DFT results

[HSE06 hybrid DFT] triclinic Cd2SiGeP3Bi (No. 1): calculated lowest direct bandgap = 1.036 eV
[HSE06+D3(BJ)] orthorhombic C4H10N2O4 (No. 56), (010) biaxial strain, ε = +1%: calculated band gap Eg = 7.0 eV